DFT results

When cubic Nb12Fe2PdRu in #202 is calculated with revTPSS, the near-Fermi-level density of states (DOS, window half-width ≈ 0.4 eV) is 0.848 states/eV per atom.
We ran DFT (PBEsol) on the (100) facet of tetragonal Ni8Sb in #139 (t_film = 11.3 Å) and found that its magnetization M is 0.30 μB per atom.
We ran MS-PBEl on the (110) facet of tetragonal vanadium monoboride in #141 (t_film = 6.3 Å) and found that its near-Fermi-level density of states (DOS, window half-width ≈ 0.2 eV) is 0.476 states/eV per atom.
When the (010) facet of monoclinic Ti4W in #11 (t_film = 6.9 Å) is calculated with rev-vdW-DF2, the near-Fermi-level density of states (DOS, window half-width ≈ 0.2 eV) is 1.576 states/eV per atom.
We ran DFT (r2SCAN) on the (101) facet of tetragonal IrAuSn4 in #123 (t_film = 3.8 Å) and found that its surface energy is 0.63 J m⁻².
We ran DFT (r2SCAN) on the (010) surface of InSbTe4 in C2/m (8.6 Å film) (remark: doubtful: it includes the strain energy of another functional's geometry) and found that its surface energy is 0.24 J m⁻².
We ran MACE-MPA-0 (machine-learned potential) on tetragonal RhCu4Ag4 in #139 and found that its stiffness matrix element C44 is 59.37 GPa, its maximum zone-centre phonon frequency ω_max of the modelled cell is 188.6 cm-1, its alloy formation enthalpy from the I4/mmm parent compounds RhCu8 and RhAg8 is 96.79 meV/atom, its Poisson's ratio from the Hill-averaged bulk and shear moduli is 0.348, its polycrystalline longitudinal sound velocity is 4.140 km s⁻¹ and its aggregate shear-wave velocity VS is 1.999 km s⁻¹.
We ran DFT-LDA on orthorhombic CdSnPSb in #24 and found that its calculated energy gap between occupied and unoccupied states is 0.037 eV.
When a neutral P interstitial in Zr2Cu2P3 in P-1 (28-atom cell) is calculated with MS-PBEl, the near-Fermi-level density of states (DOS, window half-width ≈ 0.4 eV) is 0.335 states/eV per atom.
When the (100) facet of tetragonal CaAgAsO4 in #82 (t_film = 13.9 Å) is calculated with DFT (PBEsol), the surface energy is 0.48 J m⁻².
We ran vdW-DF2 on a Bi substitutional on Si in tetragonal Sc2Rh5B2Si in #127 (1 out of 4) (remark: doubtful: it includes the strain energy of another functional's geometry) and found that its substitutional energy is 2.21 eV.
When tetragonal BaAu2ZnIn in #119 is calculated with DFT (r2SCAN), the formation energy per atom is -0.59 eV/atom.
We ran LDA (VWN) on a (001)-oriented film of TiPSe (around 12 Å in thickness, indices relative to the ordered structure's axes, outermost Se exchanged for S) and found that its near-Fermi-level density of states (DOS, window half-width ≈ 0.2 eV) is 0.466 states/eV per atom.
Experimentally, YScO3 (perovskite, Pnma) has a density of 4.931 g/cm³ (from unit-cell volume). We ran DFT (r2SCAN) on orthorhombic yttrium scandate in #31 and found that its ρ is 5.181 g/cm³, its mean distance to the closest neighbouring atom is 2.174 angstrom, its unit-cell parameter a is 3.163 angstrom, its lattice parameter b is 6.036 angstrom, its unit-cell edge length c is 12.21 angstrom and its mean Sc–neighbor distance (7 nearest neighbors) is 2.232 angstrom.
When a Cd substitutional on Sn in tetragonal MoSn2 in #140 (1 out of 16) is calculated with DFT (PBEsol), the substitutional energy is 1.03 eV.
We ran r²SCAN+SOC on F substituting for N in La7BiSb2N2 in I4/mmm (25% F) and found that its near-Fermi-level density of states (DOS, window half-width ≈ 0.4 eV) is 0.847 states/eV per atom.
We ran hybrid DFT (HSE06) on a neutral Se monovacancy (next to 1 Cd and 3 Mg) in monoclinic Mg2Cd5Se2Te5 in #8 (periodic cell with 42 atoms) and found that its calculated widest gap in the density of states around EF is 1.677 eV and its calculated energy gap between occupied and unoccupied states is 1.677 eV.
We ran EAM (force field) on tetragonal Fe4PdPt4 in #139 and found that its Voigt–Reuss–Hill shear modulus is 61.28 GPa, its VRH Young's modulus is 168.2 GPa, its stiffness matrix element C11 is 320.3 GPa, its stiffness matrix element C12 is 127.9 GPa, its stiffness matrix element C13 is 198.2 GPa and its stiffness matrix element C33 is 306.6 GPa.
When a neutral Se-on-W antisite (site 2 of 2) in NbW3S6Se2 in P-6m2 (36-atom cell, from the pure elements) is calculated with rev-vdW-DF2 (remark: doubtful: it includes the strain energy of another functional's geometry), the defect formation energy is 5.66 eV.
We ran DFT (PBEsol) on MgNi6As3P in P-6m2 and found that its formation energy per atom is -0.43 eV/atom.
When neutral interstitial Y in trigonal Mg3Y3CuZnGa in #143 (periodic cell with 27 atoms) is calculated with r²SCAN+D3(BJ)-ATM, the near-Fermi-level density of states (DOS, window half-width ≈ 0.4 eV) is 0.593 states/eV per atom.
When a neutral Hf-on-Zr antisite in Hf2ZrAgN in P4/mmm (30-atom cell) is calculated with DFT (r2SCAN), the mean outward NN displacement Δr around the defect is -0.037 angstrom and the maximum host-atom displacement is 0.037 angstrom.
When orthorhombic La2Pd3TiGe4 in #21 is calculated with optB88-vdW, the near-Fermi-level density of states (DOS, window half-width ≈ 0.4 eV) is 0.515 states/eV per atom.
We ran DFT (r2SCAN) on the (010) facet of double perovskite LiLa2NbO6 (t_film = 5.8 Å) and found that its calculated Eg (direct) is 3.990 eV.